| Compound | Space group | System | Functional | Result |
|---|---|---|---|---|
| VFePtPd | I-4m2 | - | SevenNet-l3i5 (machine-learned potential) | mean atomic volume 13.8 Å3/atom |
| SZO | Pnma | S-on-O substitution (site 2 of 2), 1 in 24 | ωB97X | calculated largest gap near E_F 9.645 eV; calculated highest occupied to lowest unoccupied eigenvalue gap 9.645 eV |
| CuSiP2 | I-42d | - | MS1 | mean atomic volume 17.8 Å3/atom |
| SrThCl6 (10-10) surface | R-3 | 5.9 Å film | hybrid DFT (HSE06) | VBM depth below vacuum 8.44 eV |